Simulation summary

| Formula | Symmetry | Functional | Remark | ΔH_mix relative to HfTiO4 (P2/c) and HfSnO4 (P2/c) [meV atom⁻¹] |
|---|---|---|---|---|
| Hf2TiSnO8 (hafnium titanium tin oxide) | P2 | PBEsol+U | doubtful: it includes the strain energy of another functional's geometry | 10.59 |